DFT results

We ran DFT-r2SCAN on Pt₂Sn₃ (P2₁/m, no. 11) and found that its DOS near E_F (about ±0.2 eV) is 0.332 states/eV per atom and its energy difference ΔE with respect to the P63/mmc phase is 64.13 meV per atom.

We ran CAM-B3LYP on CsMg₄SbAs₂ (P4/mmm, no. 123) and found that its volume is 29.1 Å³ per atom.

We ran DFT-PBEsol on MgRh₄CoGa₂ (P4/mmm, no. 123) (+2.4% shear strain between [001] and [110]) and found that its magnetic moment per atom is 0.39 μ_B/atom.

When TiSn₃TeS₇ (Pm, no. 6) is calculated with HSE06+D3(BJ), the DOS near E_F (about ±0.4 eV) is 0.092 states/eV per atom.

When TiRu₂MoN₄ (P3̄m1, no. 164) (at 12 GPa) is calculated with DFT-PBEsol, the volume is 9.4 Å³ per atom.

When CaTiH₆ (R3̄m, no. 166) is calculated with PET-MAD-S 1.6 (machine-learned potential), the E_f is -0.04 eV per atom.

When VCr5Sn2 (P-4m2) is calculated with MACE-MPA-0 (machine-learned potential), the E_f is 0.24 eV per atom.

In experiments on unstrained SnSe2 (trigonal, P-3m1), the band gap is 0.97 eV (indirect). When SnSe₂ (tin diselenide) (Fd3̄m, no. 227) (on the lattice of SnS2) is calculated with DFT-HSE06, the calculated E_gap is 0.52 eV.

We ran PET-OMAD-S+D3(BJ) (machine-learned potential) on CdI2-type nickel dioxide (-1.6% uniaxial strain along [1-100]) and found that its volume is 9.7 Å³ per atom.

Measurements on unstrained CdSe (P63mc) find an electron mass of 0.13 m_e (at Γ). When wurtzite cadmium selenide (+2.4% uniaxial strain along [1-100]) is calculated with OFR2, the electron effective mass m* is 0.08 m₀.

When Ba2Zn7Al (P-4m2) is calculated with PET-OMat-S (machine-learned potential), the min. optical phonon freq. at Γ (imag. as negative) is 40.98 1/cm.

We ran DFT-PBEsol on Pb₂SnZnSe₄ (Pm, no. 6) and found that its hole conductivity effective mass (directional harmonic mean) is 0.428 m₀ and its median of the optical transition energies is 3.415 eV.

We ran vdW-DF-cx on a sheet of GeSeTe (-1% biaxial strain in its plane) (remark: without LO-TO splitting) and found that its maximum zone-center phonon frequency (no LO-TO splitting) is 256 1/cm.

We ran DFT-r2SCAN on BaAu2SiS3Se (C2) (C2 order with 50% unlike pairs) and found that its electron effective mass m* is 0.32 m₀.

When In₄SiS₃ (Fmmm, no. 69) is calculated with v2-sregTM, the DOS near E_F (about ±0.4 eV) is 0.249 states/eV per atom.

When Ca2ReO4 (I4/mmm) is calculated with RPA@r²SCAN, the E_f is -2.40 eV per atom.